YAc2ScO6 (R3); r²SCAN; highest piezoelectric coupling k² for thickness-longitudinal vibration: 28.7 %; largest d33 over all crystal orientations: 42.3 pC/N; largest e33 over all crystal orientations: 4.95 C/m²; largest transverse piezoelectric stress coefficient e31,f of a film clamped in plane: 1.86 C/m²; maximum piezoelectric voltage constant g33: 66.2 mV m/N; highest thin-film figure of merit for energy harvesting (e31,f²/ε): 6.7 GPa
monoclinic ZnNa₂GeO₄ (#7); r²SCAN; highest piezoelectric coupling k² for thickness-longitudinal vibration: 12.3 %; largest d33 over all crystal orientations: 16.9 pC/N; largest e33 over all crystal orientations: 0.95 C/m²; largest transverse piezoelectric stress coefficient e31,f of a film clamped in plane: 1.12 C/m²; maximum piezoelectric voltage constant g33: 205.7 mV m/N; highest thin-film figure of merit for energy harvesting (e31,f²/ε): 18.9 GPa